{"compound": "orthorhombic CoRu5Sc6", "space_group": "Immm", "method": "PBEsol", "density of states within about 0.4 eV of the Fermi energy [states/eV per atom]": 0.894}
{"compound": "Nb5Cu4Si4", "space_group": "I4/m", "method": "r²SCAN+SOC", "density of states within about 0.4 eV of the Fermi energy [states/eV per atom]": 0.313}
{"compound": "tetragonal In2ZnRh2", "space_group": "P4/mbm", "method": "LDA", "density of states within about 0.4 eV of the Fermi energy [states/eV per atom]": 0.420}
{"compound": "orthorhombic V6NbTa3Si6", "space_group": "Amm2", "method": "HSE06", "density of states within about 0.4 eV of the Fermi energy [states/eV per atom]": 0.431}
{"compound": "orthorhombic Zn4AgLa2Ge3", "space_group": "C222", "system": "point defect Al(Ge) (4-fold site), 1 in 9", "method": "HSE06", "density of states within about 0.4 eV of the Fermi energy [states/eV per atom]": 0.240}
{"compound": "orthorhombic Ru5Ta2W", "space_group": "Fmm2", "method": "PBEsol", "density of states within about 0.4 eV of the Fermi energy [states/eV per atom]": 0.884, "isotropic shear modulus μ (Hill approximation) [GPa]": 68.71, "polycrystalline Young's modulus (Hill) [GPa]": 191.1, "maximum zone-centre vibrational frequency of the computational cell [cm^-1]": 249.1, "ν_VRH": 0.391, "polycrystalline longitudinal sound velocity [km/s]": 5.081}
{"compound": "tetragonal Al4Pd4Ca3", "space_group": "I-42m", "system": "neutral point defect Al(Pd), 33-atom cell", "method": "r²SCAN+rVV10", "density of states within about 0.4 eV of the Fermi energy [states/eV per atom]": 0.413}
{"compound": "cubic GaZnCoRh", "space_group": "F-43m", "system": "neutral point defect Ga(Rh), 32-atom cell", "method": "SOGGA11", "density of states within about 0.4 eV of the Fermi energy [states/eV per atom]": 0.552}
{"compound": "WRuIr2O8", "space_group": "Cmm2", "method": "LDA", "density of states within about 0.4 eV of the Fermi energy [states/eV per atom]": 0.500}
{"compound": "rhombohedral BiSnCa2O6", "space_group": "R3", "system": "neutral point defect Ca(i), 30-atom cell", "method": "HSE06", "remark": "doubtful: the average over energy may be far from the value at the Fermi level itself, and can even change the other way", "density of states within about 0.4 eV of the Fermi energy [states/eV per atom]": 0.086}
{"compound": "orthorhombic Y3LaTe4", "space_group": "Cmmm", "system": "neutral point defect N(i), 48-atom cell", "method": "HSE06", "density of states within about 0.4 eV of the Fermi energy [states/eV per atom]": 0.487}
{"compound": "orthorhombic Cu11NiPt4", "space_group": "Fmmm", "system": "neutral point defect V(Cu) (site 4 of 5), 32-atom cell", "method": "PBEsol", "density of states within about 0.4 eV of the Fermi energy [states/eV per atom]": 0.716}